PET-OMAD-S (machine-learned potential) run on cubic Al1 Y3 [Pm-3m] finished: volume per atom = 26.2 Å³ per atom